First-principles data

formula, space group, system, functional, remark, result
wurtzite AlN, P63mc, "Be on Al's site, net spin 1 μB at charge 0 and 0 μB at charge -1", r²SCAN, -, mass-weighted displacement ΔQ between the charge states (0/-1) 1.93 amu^½ Å; largest displacement of an atom between the charge states (0/-1) 0.42 Å
gallium nitride (GaN), -, "Fe-on-Ga substitution paired with an interstitial F atom, M_tot = 3 μ_B at q = +1, M_tot = 4 μ_B at q = 0, metastable state at q = 0", HSE, the same atoms are lower as another defect; may be a broken-symmetry spin state; the pair isn't bound at some charges, mass-weighted displacement ΔQ between the charge states (+1/0) 2.34 amu^½ Å; largest displacement of an atom between the charge states (+1/0) 0.32 Å
interstitial oxygen near the interface between amorphous HfO₂ and the underlying amorphous InGa₃Zn₂O₈, -, "d = 0.2 Å from interface 1 (a-InGa₃Zn₂O₈ side), Hf_1O_1Zn_1 neighbour shell at q = 0, Hf_1In_1Zn_1 at q = -2", HSE, one site in one model; a metastable level; the glass itself may hold the carrier; not converged with the cell's size; this method missed its lab check; includes rebonding, mass-weighted displacement ΔQ between the charge states (0/-1) 23.2 amu^½ Å
InGaZnO4, P2/m, "Zn on Ga's site next to a vacancy of Ga, with its cations ordered, net spin 2 μB at charge 0 and 1 μB at charge -1", DD-r2SCAN, -, mass-weighted displacement ΔQ between the charge states (0/-1) 5.31 amu^½ Å; largest displacement of an atom between the charge states (0/-1) 0.92 Å
hexagonal lanthana, "P3̄m1, No. 164", "Bi-on-La substitution, total magnetic moment 0 μB for q = +2 and 1 μB for q = +1", HISS, one charge is never the lowest (negative U), mass-weighted displacement ΔQ between the charge states (+2/+1) 12.71 amu^½ Å; largest displacement of an atom between the charge states (+2/+1) 1.15 Å
rutile germania, "P4₂/mnm, No. 136", "Co-on-Ge substitution, total magnetic moment 1 μB for q = 0 and 0 μB for q = -1", DD-r2SCAN, a lower electronic state was found, mass-weighted displacement ΔQ between the charge states (0/-1) 0.88 amu^½ Å; largest displacement of an atom between the charge states (0/-1) 0.05 Å
4H-silicon carbide, -, "F-on-C substitution paired with an interstitial F atom, C(k) site, total magnetization 0 μ_B (q = +2) and 1 μ_B (q = +1)", DD-r2SCAN, -, mass-weighted displacement ΔQ between the charge states (+2/+1) 0.51 amu^½ Å; largest displacement of an atom between the charge states (+2/+1) 0.04 Å
baddeleyite-type hafnia, -, "Ti-on-Hf substitution paired with an interstitial N atom, M_tot = 0 μ_B at q = +1, M_tot = 1 μ_B at q = 0, metastable state at q = 0", HSE, one charge is never the lowest (negative U), mass-weighted displacement ΔQ between the charge states (+1/0) 1.67 amu^½ Å; largest displacement of an atom between the charge states (+1/0) 0.13 Å